First-principles data

compound & space group & functional & remark & E$_{mix}$ (ref. ZnS and CdS, both F$\bar{4}$3m) [meV atom⁻¹] \\
\hline
Zn3CdS4 & P-43m & HSE06 & doubtful: it includes the strain energy of another functional's geometry & 14.47 \\